Crystal & System & Functional & Remark & Result \\
\hline
amorphous Si3N4 film surface with NH2 and NH site densities of 4.3 and 4.3 nm⁻², respectively & reaction N-H* + Mo(NtBu)2(NMe2)2 → N-Mo(NtBu)2(NMe2)* + HNMe2 (Mo(NtBu)2(NMe2)2 = bis(tert-butylimido)bis(dimethylamido)molybdenum) at a full inhibitor layer of acetylacetone (enol) (bound by Hacac + NH2* → C5H7O2* + NH3; 3.4 per nm²), less one molecule per cell,, 1.16 nm² cell & ωB97M-V//r2SCAN+rVV10 & not checked against measurements; crowded by its periodic images; from a constrained structure, not a true saddle; its edge-sharing tetrahedra may be unusually reactive; one patch of a glass that a learned potential made; the slab has a lower form & activation barrier from the adsorbed state 3.29 eV \\
clean tungsten (110) surface & reaction [C2H5O]* + HfCp(NMe2)3 → NMe2* + [C2H5O]Hf(C5H5)(NMe2)2 (HfCp(NMe2)3 = (cyclopentadienyl)tris(dimethylamido)hafnium) at a full inhibitor layer of ethanol (bound by EtOH → C2H5O* + ½ H2; 6.7 per nm²), less one molecule per cell,, 1.48 nm² cell & rev-vdW-DF2//r2SCAN+rVV10 & not checked against measurements; a structure isn't fully relaxed; from a constrained structure, not a true saddle; its electronic state is in doubt; the reference layer relaxed to a lower form & activation barrier from the adsorbed state 4.28 eV \\
Si(001)-2×1 surface with a single subsurface P atom beneath the reactive site, otherwise clean & reaction SiH2* → SiH* + H* (decomposition of an adsorbed fragment; the group's H moves to a surface Si atom that is two bonds from its site) bridging the two atoms of one dimer (Si and Si), 2.36 nm² cell & HSE06-D3(BJ)//r2SCAN+rVV10 & r2SCAN+rVV10 missed its lab check on barriers & E_act 0.82 eV; activation energy of the reverse reaction 0.87 eV \\
a-SiO2 surface, OH coverage 4.1 nm⁻² & etch step (*O)SiF3 + HF(g) + HF(g) → *OH + HF(g) + SiF4(g) (HF breaking the last Si-O back bond, with a second HF as the proton's relay; once the site has reacted with 1 HF), at a site where one Si atom starts bonded to F at 1.56, F at 1.57, F at 1.57, O at 1.59 Å, 1.45 nm² cell & rev-vdW-DF2//r2SCAN+rVV10 & r2SCAN+rVV10 missed its lab check on barriers; one patch of a glass that a learned potential made; one site of one small amorphous model; the surface is metastable, as it has a lower form & activation energy from the adsorbed state 1.36 eV; ΔE_TS (relative to the separated reactants) 0.12 eV; reverse barrier height referenced to the adsorbed products 1.11 eV \\